With DFT-LDA, we obtain for Ge4N4OS (space group Cm) (+2% uniaxial strain along [010]) (remark: doubtful) a hole conductivity effective mass (directional harmonic mean) of 2.140 m₀.

With GGA-PBEsol, we obtain for a sheet of WMoO6 a hole conductivity effective mass (directional harmonic mean) of 1.226 m₀.

Calculations on Sr2CdWO6 (space group Imm2) with DFT-LDA (remark: doubtful) yield a hole conductivity effective mass (directional harmonic mean) of 0.655 m₀.

With DFT-LDA, we obtain for Ga$_5$PAs$_4$ (space group I$\bar{4}$) a hole conductivity effective mass (directional harmonic mean) of 0.108 m₀.

Calculations on InScO$_3$ (space group P3m1) with GGA-PBE (remark: doubtful) yield a hole conductivity effective mass (directional harmonic mean) of 1.086 m₀.

With r2SCAN+D3(BJ), we obtain for In$_5$Ga$_3$Se$_5$S$_3$ (space group Pm) (+3% isotropic strain within the (001) plane) a hole conductivity effective mass (directional harmonic mean) of 0.209 m₀, an energy relative to the unstrained structure of 13.96 meV atom⁻¹ and a half-trace of the in-plane stress tensor (compression negative) of 2.729 GPa.

With GGA-PBE, we obtain for beta-Si$_3$N$_4$ (sheared by +2.25% between the [11$\bar{2}$0] and [1$\bar{1}$00] axes) a hole conductivity effective mass (directional harmonic mean) of 1.039 m₀, an energy relative to the unstrained structure of 1.839 meV atom⁻¹ and a stress in shear of 2.482 GPa.

With r2SCAN meta-GGA, we obtain for Li$_4$AgI$_5$ (space group R$\bar{3}$m) a hole conductivity effective mass (directional harmonic mean) of 1.015 m₀.

Calculations on BaZrSi3O9 (space group P-6c2) with GGA-PBE yield a hole conductivity effective mass (directional harmonic mean) of 2.574 m₀.

Calculations on α-Li$_2$O (6 GPa) with GGA-PBE yield a hole conductivity effective mass (directional harmonic mean) of 1.349 m₀.

With SCAN, we obtain for Y$_3$Sc$_3$GaN$_7$ (space group R3m) a hole conductivity effective mass (directional harmonic mean) of 0.527 m₀.

Calculations on Mn$_2$SO$_4$ (space group P2/c) with GGA-PBE yield a hole conductivity effective mass (directional harmonic mean) of 0.570 m₀ and a largest local magnetic moment (spin contribution) of 4.043 μB.

Calculations on Ca$_3$Ti$_2$SnO$_9$ (space group Pm) (using the Pb$_3$Ti$_2$SnO$_9$ cell parameters) with LAK (remark: doubtful) yield a hole conductivity effective mass (directional harmonic mean) of 1.732 m₀.

Calculations on B6N5P (space group R3) (-3.6% biaxial strain in the (0001) plane) with GGA-PBE yield a hole conductivity effective mass (directional harmonic mean) of 0.753 m₀.

With GGA-PBE, we obtain for HgZn$_3$S$_4$ (space group P3m1) a hole conductivity effective mass (directional harmonic mean) of 0.415 m₀.

Calculations on ScBiAl$_2$O$_6$ (space group P4/mmm) with GGA-PBEsol (remark: doubtful) yield a hole conductivity effective mass (directional harmonic mean) of 0.950 m₀.